{"compound": "SrIrNiZn", "space_group": "R3m, No. 160", "system": "(11-20) surface plane, 6.3 Å slab", "method": "GAM", "calculated band-gap energy [eV]": 0.00}
{"compound": "Zr2Rh2Au", "space_group": "P4/mbm, No. 127", "method": "r2SCAN-L", "calculated band-gap energy [eV]": 0.00}
{"compound": "KNa2P", "space_group": "Pmmn, No. 59", "method": "GW (G₀W₀@r2SCAN)", "calculated band-gap energy [eV]": 0.98}
{"compound": "Ag2GaBS4", "space_group": "I-4, No. 82", "system": "(100) surface plane, 8.2 Å slab", "method": "HISS", "calculated band-gap energy [eV]": 3.15}
{"compound": "Nb3VN4", "space_group": "P3m1, No. 156", "method": "HSE06", "calculated band-gap energy [eV]": 0.00}
{"compound": "MnCo4Ni4", "space_group": "I4/mmm, No. 139", "system": "(100) surface plane, 3.7 Å slab", "method": "r2SCAN", "calculated band-gap energy [eV]": 0.00}
{"compound": "Ga3PAs2", "space_group": "Cmc2_1, No. 36", "system": "(010) surface plane, 10.2 Å slab", "method": "BEEF-vdW", "calculated band-gap energy [eV]": 1.11}
{"compound": "CaC6", "space_group": "R-3m, No. 166", "system": "(10-10) surface plane, 5.0 Å slab", "lab value": "bulk CaC6 (R-3m): band gap 0 eV (a metal, no gap)", "method": "HSEsol", "calculated band-gap energy [eV]": 0.00}
{"compound": "La2PdGa", "space_group": "P4/mmm", "system": "(110) surface, 5.1 Å film", "method": "HSE06", "calculated band-gap energy [eV]": 0.00}
{"compound": "ZnInGa", "system": "(001) film, about 12 Å thick (on the ordered crystal's own axes), with Pb for the outermost Ga", "method": "PBEsol", "calculated band-gap energy [eV]": 0.00}
{"compound": "HfTiN", "space_group": "C2/m", "system": "(001) surface, 4.8 Å film", "method": "HSE06", "calculated band-gap energy [eV]": 0.00}
{"compound": "TaNiAl2", "space_group": "P4/mmm, No. 123", "system": "(110) surface plane, 8.0 Å slab", "method": "TASK", "calculated band-gap energy [eV]": 0.00}
{"compound": "Mg4Rh8Al3Si", "space_group": "Pm-3m, No. 221", "method": "PBEsol", "calculated band-gap energy [eV]": 0.00}
{"compound": "YSc2Al6", "space_group": "P6/mmm, No. 191", "method": "HSE06", "calculated band-gap energy [eV]": 0.00}
{"compound": "AgCl", "space_group": "P4_2/mnm, No. 136", "lab value": "AgCl (Fm-3m): band gap 3.2 eV (indirect)", "method": "HSE06", "calculated band-gap energy [eV]": 2.53}
{"compound": "ordered Ga0.5Al0.5Sb", "space_group": "Pmn2_1, No. 31", "system": "(100) surface plane, 4.3 Å slab", "method": "evGW0@r2SCAN", "calculated band-gap energy [eV]": 2.95}